Computed values

With HSE06 hybrid DFT, we obtain for fourfold vacancy beside Ti in HfO2 at Δμ(O) = −3 eV a first-electron relaxation energy of 1.10 eV and an optical trap depth of the first electron of 3.52 eV.